First-principles data

compound, symmetry, theory, result
manganese indium fluoride (MnInF3), "P-1, triclinic", r2SCAN+U+rVV10, distance to the next valence band of its spin 0.15 eV
cerium americium zirconium oxide (Ce3AmZr4O14), "R-3m, rhombohedral", r2SCAN+U, distance to the next valence band of its spin 0.00 eV; distance to the valence top of the other spin 2.64 eV
barium cobalt orthosilicate (BaCoSiO4), "P63, hexagonal", r2SCAN+U, distance to the next valence band of its spin 0.00 eV
cesium iron(III) diphosphate (CsFeP2O7), "P21/c, monoclinic", r2SCAN+U, distance to the next valence band of its spin 0.00 eV
potassium thallium plutonium oxide (K2TlPuO6), "Fm-3m, cubic", r²SCAN, distance to the next valence band of its spin 0.04 eV
gallium chromium oxide (Ga2Cr4O9), "P-3c1, trigonal", r2SCAN+U, distance to the next valence band of its spin 0.00 eV
CuMoO3F2, P21/m, r²SCAN, distance to the next valence band of its spin 0.00 eV
lithium molybdenum oxide (Li5MoO5), "C2/m, monoclinic", r2SCAN+U, distance to the next valence band of its spin 1.57 eV